According to LAK with a full core hole on r²SCAN geometries, an O atom (neighbours Zn at 1.95 Å (which has 4 O), Zn at 2.00 Å (4 O), Zn at 2.03 Å (4 O), Zn at 2.10 Å (4 O)) in In-Zn-O in the amorphous phase (In:Zn at. ratio 1:3) (melt-quench model no. 4, without defects, 1 eV smearing, energy calibration from the experimental ZnO peak position) (remark: not checked against measurements; a learned potential made the glass) has an O K-edge absorption cross section at the 1st of 2 peaks of 1.35 Mb and an oxygen K-edge photoabsorption cross section at peak 2 of 2 of 0.59 Mb. At the r²SCAN with half a core hole level, an O atom (neighbours Zn at 1.97 Å (which has 4 O), In at 2.09 Å (5 O), In at 2.20 Å (6 O), In at 2.20 Å (6 O)) in amorphous InGaZnO_x (In/Ga/Zn molar ratio 10/1/1) (melt-quench model no. 2, without defects, 1 eV smearing, energy calibration from the experimental ZnO peak position) (remark: not checked against measurements; a learned potential made the glass) shows an O K-edge absorption cross section at the 1st of 2 peaks of 1.21 Mb and an oxygen K-edge photoabsorption cross section at peak 2 of 2 of 0.95 Mb.